At the r²SCAN+rVV10 level, cubic PZO (space group Pm$\bar{3}$m, cubic) (started as Pmmm) shows a total-energy difference E − E_I4/m of -23.45 meV atom⁻¹.
According to DFT-PBE, monoclinic Br3 Li6 N1 (space group C2/m, monoclinic) has a total-energy difference E − E_I4/m of -6.29 meV atom⁻¹.
According to LAK, Pb2MgMoO6 (space group C2/m) (remark: doubtful: it includes the strain energy of another functional's geometry) has a total-energy difference E − E_I4/m of -0.010 meV atom⁻¹.